Calculated properties

crystal  symmetry  theory  result
(111) L12 Zr$_{3}$In surface  -  r2SCAN meta-GGA  adsorption energy of H by r2SCAN -1.34 eV
AsSe$_{2}$S  P1  r2SCAN meta-GGA  net moment 0.00 μB per atom
Mg2OSe  I-42d  r2SCAN meta-GGA  bulk modulus 78 GPa
intermetallic TiMnSn$_{4}$  P6$_{2}$22  r2SCAN meta-GGA  net moment 0.50 μB per atom